Computed values

bare bixbyite In2O3(111), surface In atom (bonded to 4 O, and to F of the adsorbate; 1.0 Å below the adsorbate-free surface's top heavy atom) beside reacted F2 (split into 2 × F (on In)), coverage 0.56 per nm² / HSE06 ΔSCF on r2SCAN+rVV10 geometries (remark: its lab check passed, but had no case like this; other products may be lower) / ΔBE(In 3d5/2) vs. the substrate peak: 0.93 eV